Computed values

When a neutral Cd interstitial in Cd5ZnSTe5 [Pmm2] (24-atom cell) is calculated with r2SCAN, the highest spin moment of any atom is 0.021 μB.